Calculated properties

r2SCAN+rVV10 run on Mo(110) surface with a 1/2 ML (2×1) oxygen overlayer in threefold sites, C atom (in C5H7O2; bonded to O and 2 C; one of 2 alike) of reacted acetylacetone (enol) (split into C5H7O2 (on Mo) and H (on Mo)), coverage 0.89 per nm² (remark: other products may be lower) finished: bond length C-O = 1.31 Å, shortest bond length C-C = 1.39 Å, longest bond length C-C = 1.48 Å, height above the adsorbate-free surface's top heavy atom = 1.8 Å